Simulation summary

Nb4VTe4 (I4/m) by DFT (r2SCAN) => formation energy -0.46 eV per atom
Mg2VN3 (Cc) by r2SCAN, of the electrons alone, at long wavelengths => refractive index 2.492, birefringence 0.270
LiIr (P63/mmc) by DFT (r2SCAN) => density 12.47 g/cm³, energy above competing phases 23 meV/atom, cohesive energy 4.61 eV/atom, states at Fermi level 0.54 per eV per atom
TlLaMo2O8 (P4/nnc) by DFT (r2SCAN) => volume 16.2 Å³ per atom
YAgS2 (R-3m) by DFT (r2SCAN) => magnetic moment 0.00 μB per atom
CuAuAl4 (I41/amd) by DFT (r2SCAN) => formation energy -0.34 eV per atom
Ga3Te4Cl (Cm) by r2SCAN+rVV10 => electron effective mass 0.30 electron masses
HfNbMo4 (P4/mmm) by DFT (r2SCAN) => resistivity at 300 K of a square wire 8 nm wide in r2SCAN 14.6 μΩ cm
Na3AlP2 (Ibam) by DD-RSH-CAM => computed band gap 2.66 eV
NaCrO2 (I41/amd) by r2SCAN+U+rVV10 => density-of-states mass of the electrons 1.70 mₑ, electrons' least distance to the next band, among the states near their edge 0.09 eV, electron mass in the lightest direction 0.65 mₑ, electron mass in the heaviest direction 14.54 mₑ, electrons' distance to the next band at their edge 0.30 eV, density-of-states mass of the holes 5.45 mₑ
Ca2AsI (R-3m) by r2SCAN+rVV10 => density-of-states mass of the electrons 1.109 mₑ, electron mass in the lightest direction 0.43 mₑ, electron mass in the heaviest direction 0.476 mₑ, electrons' distance to the next band at their edge 1.43 eV, density-of-states mass of the holes 2.449 mₑ, hole mass in the lightest direction 1.433 mₑ
Pb4SCl6 (Imm2) by r2SCAN+rVV10 => formation energy -1.29 eV per atom
La3BiO6 (P-3m1) by hybrid DFT (HSE06) => computed band gap 3.42 eV
PdAs2 (Pa-3) by PBEsol with the coupling to phonons => Sommerfeld coefficient γ 1.32 mJ/(mol K²)
KTiO(BO3) (P3) by hybrid DFT (HSE06) => computed least direct gap 4.99 eV
Ra3B2Se6 (R-3c) by r2SCAN+rVV10 => computed Kane energy of the transition across the least direct gap 0.01 eV
Na4Te3 (R-3m) by hybrid DFT (HSE06) => computed least direct gap 1.52 eV
Ac2Al2I (P63/mmc) by DFT-PBEsol => phonon-limited resistivity at 300 K along the best direction 22.69 μΩ cm, ratio of the highest to the lowest resistivity by direction 7.76, phonon-limited resistivity at 77 K by Ziman's formula 6.29 μΩ cm, rise of the phonon-limited resistivity with temperature at 300 K 0.352 % per K, Drude lifetime of the electrons at 300 K 19.1 fs, plasma energy in PBEsol 2.83 eV
KBi (Pmma) by vdW-DF-cx => density 6.05 g/cm³, energy above competing phases 11 meV/atom, states at Fermi level 0.29 per eV per atom
ScNiAl5 (P4/mmm) by DFT (r2SCAN) => resistivity at 300 K of a square wire 8 nm wide in r2SCAN 20.4 μΩ cm
Li4Mn2CuAs3 (P63/mmc) by DFT (r2SCAN) => computed band gap 0.31 eV
ScTeBr (Pmmn) by DFT (r2SCAN) => hole mass in the heaviest direction 20.29 mₑ, holes' distance to the next band at their edge 0.90 eV, electrons' least distance to the next band, among the states near their edge 0.00 eV, holes' least distance to the next band, among the states near their edge 0.71 eV, mean hole mass within the layers in r2SCAN 0.27 mₑ
TiRhP (Pnma) by DFT-PBEsol => magnetic moment 0.00 μB per atom
KGeBrF2 (P21/m) by r2SCAN+rVV10 => density 3.29 g/cm³, energy above competing phases 69 meV/atom, cohesive energy 3.80 eV/atom